DFT results

HSE06 on r2SCAN geometries predicts that Si$_3$Ge (P-4m2) doped with cadmium to 7.5×10²⁰ cm⁻³ (2.08% of the silicon sites) (ordered alloy, periodic neutral dopants, 2Si+2Ge neighbor site, undoped r2SCAN lattice parameters, site sym. mm2, w/o SOC) (remark: not checked against measurements; another form is close in energy, and other methods may prefer it) has a height of the conduction valley at 0.33 of the Γ-to-Z distance above the conduction band minimum in the pristine host of 0.179 eV and a change on doping in the energy of the conduction valley at 0.33 of the way from Γ to Z relative to the band edge of 0.013 eV.